First-principles data

DFT-r2SCAN run on cubic Y2O3, (O_i–O_i) defect complex, net charge -2 e (remark: such values missed their lab check, which had only other elements) finished: initial-state Y 3d core-level binding energy shift relative to the pristine crystal for an atom 0.8 Å from the defect center = -0.91 eV, initial-state Y 3d core-level binding energy shift relative to the pristine crystal for an atom 3.4 Å from the defect center = -0.37 eV, initial-state Y 3d core-level binding energy shift relative to the pristine crystal for an atom 3.5 Å from the defect center = -0.16 eV, initial-state Y 3d core-level binding energy shift relative to the pristine crystal for an atom 3.7 Å from the defect center = -0.59 eV, initial-state Y 3d core-level binding energy shift relative to the pristine crystal for an atom 3.8 Å from the defect center = -0.68 eV, initial-state Y 3d core-level binding energy shift relative to the pristine crystal for an atom 4.1 Å from the defect center = -0.62 eV